Calculated properties

* ZnF₂ (space group #164): HSE06+D3 calculated band gap 6.51 eV; vs experiment: ZnF2 (P42/mnm): band gap = 7.0 eV
* InAlP₂ (space group #122), bands: hse06, direction: fastest, kelvin: 300, field: 100, length: 50, height: 0.02: ensemble Monte Carlo (on r2SCAN's valleys corrected by HSE06, with an input set by hand) (remark: with an input chosen by hand) maximum drift velocity of electrons 1.00 10⁷ cm/s, field at which electrons reach 90% of their maximum velocity 65 kV/cm, fall of the electrons' velocity between the field of its maximum and twice that field 13 %, drift velocity of electrons at 100 kV/cm 0.99 10⁷ cm/s, mean energy of electrons at 100 kV/cm 0.158 eV, mean velocity of electrons over their first 50 nm at 100 kV/cm 1.04 10⁷ cm/s